Computed values

compound	space group	system	functional	remark	computed band gap [eV]	observed
Ga3PAs2	Cm	-	HSE06@PBE	-	1.70	-
zinc blende cadmium(II) oxide	-	-	r2SCAN meta-GGA	doubtful: so small a gap may close between the k-points	0.02	CdO (phase not stated): optical gap = 2.1 eV (table mostly from optical gaps)
ZrVTi2Si4	Pmm2, #25	-	r²SCAN+rVV10	-	0.00	-
Rb5Br4I	P4/mmm	at 1.5 GPa	DFT (PBE)	-	3.50	-